MnBi2Te4 in R-3m, No. 166, neutral v_Te center (next to 3 Bi), calculated in a cell of 28 atoms; PBE+D3(BJ); mean outward relaxation of the nearest neighbours around the defect -0.198 Å; largest atomic shift in the host crystal 0.216 Å